Computed values

ωB97X-D3(BJ) gives gaseous CHF2O (name: difluoromethoxy radical) a zero-point energy of 0.647 eV, a lowest vibrational frequency in the harmonic approximation of 482 cm⁻¹ and a highest harmonic vibrational frequency of 2958 cm⁻¹.
ωB97X-D3(BJ) predicts that gaseous Si(O)H⁺ (singlet, rearranged, cation of: hydridooxosilicon) has a zero-point energy of 0.358 eV.
ωB97X-D3(BJ) predicts that gaseous SiMe2Ph⁻ (singlet, anion of: dimethyl(phenyl)silicon) has a zero-point energy of 4.449 eV.
ωB97X-D3(BJ) gives gaseous InMe(O2CH) (name: (formato)(methyl)indium) a zero-point energy of 1.595 eV.
ωB97X-D3(BJ) predicts that gaseous CF3C≡CH⁺ (doublet, cation of: 3,3,3-trifluoropropyne) has a zero-point energy of 0.883 eV, a lowest vibrational frequency in the harmonic approximation of 141 cm⁻¹ and a highest harmonic vibrational frequency of 3320 cm⁻¹.
ωB97X-D3(BJ) gives gaseous NbFCl3 (name: trichlorofluoroniobium) a zero-point energy of 0.158 eV, a lowest vibrational frequency in the harmonic approximation of 72 cm⁻¹ and a highest harmonic vibrational frequency of 704 cm⁻¹.
ωB97X-D3(BJ) predicts that gaseous Zr(MeCp)2Me (name: methylbis(methylcyclopentadienyl)zirconium) has a zero-point energy of 7.068 eV.
ωB97X-D3(BJ) gives gaseous PO(OMe)2 (name: dimethoxooxophosphorus) a zero-point energy of 2.462 eV.
ωB97X-D3(BJ) gives gaseous Ru(CO)5 (name: pentacarbonylruthenium) a zero-point energy of 1.132 eV.
ωB97X-D3(BJ) predicts that gaseous ZrCpMe⁻ (quartet, anion of: (cyclopentadienyl)(methyl)zirconium) (remark: a ground state's spin is unsure) has a zero-point energy of 3.118 eV.
ωB97X-D3(BJ) gives gaseous GeEt3⁺ (singlet, cation of: triethylgermanium) a zero-point energy of 5.355 eV.
ωB97X-D3(BJ) predicts that gaseous BF2Br⁻ (doublet, anion of: bromodifluoroborane) (remark: the ion is at best metastable) has a zero-point energy of 0.222 eV.
ωB97X-D3(BJ) predicts that gaseous SF (name: sulfur monofluoride) has a zero-point energy of 0.054 eV and a harmonic frequency of 870 cm⁻¹.
ωB97X-D3(BJ) gives gaseous MnF⁺ (sextet, cation of: manganese monofluoride) a zero-point energy of 0.046 eV and a harmonic frequency of 749 cm⁻¹.
ωB97X-D3(BJ) gives gaseous Ta(NtBu)(NEtMe)2⁻ (singlet, anion of: (tert-butylimido)bis(ethylmethylamido)tantalum) a zero-point energy of 9.404 eV.
ωB97X-D3(BJ) gives gaseous CClBr⁺ (doublet, cation of: bromochloromethylene) a zero-point energy of 0.133 eV.
ωB97X-D3(BJ) predicts that gaseous W(CO)4(PH3) (name: tetracarbonyl(phosphine)tungsten) has a zero-point energy of 1.669 eV.
ωB97X-D3(BJ) gives gaseous Sn(tBu)(NMe2) (name: (tert-butyl)(dimethylamido)tin) a zero-point energy of 5.533 eV.
ωB97X-D3(BJ) predicts that gaseous Sn(OH)(OiPr) (name: hydroxo(isopropoxo)tin) has a zero-point energy of 3.028 eV.
ωB97X-D3(BJ) predicts that gaseous SbPhCl2 (name: dichloro(phenyl)antimony) has a zero-point energy of 2.554 eV.
ωB97X-D3(BJ) predicts that gaseous As(iPr)Cl2 (name: dichloro(isopropyl)arsine) has a zero-point energy of 2.653 eV.
ωB97X-D3(BJ) predicts that gaseous TiCl(OH)⁻ (doublet, anion of: chloro(hydroxo)titanium) has a zero-point energy of 0.349 eV.
ωB97X-D3(BJ) gives gaseous BMeI2⁻ (doublet, anion of: diiodo(methyl)borane) a zero-point energy of 1.104 eV, a lowest vibrational frequency in the harmonic approximation of 98 cm⁻¹ and a highest harmonic vibrational frequency of 3098 cm⁻¹.
ωB97X-D3(BJ) predicts that gaseous Si(SiCl3)Cl2⁻ (singlet, anion of: dichloro(trichlorosilyl)silicon) has a zero-point energy of 0.251 eV, a lowest vibrational frequency in the harmonic approximation of 34 cm⁻¹ and a highest harmonic vibrational frequency of 578 cm⁻¹.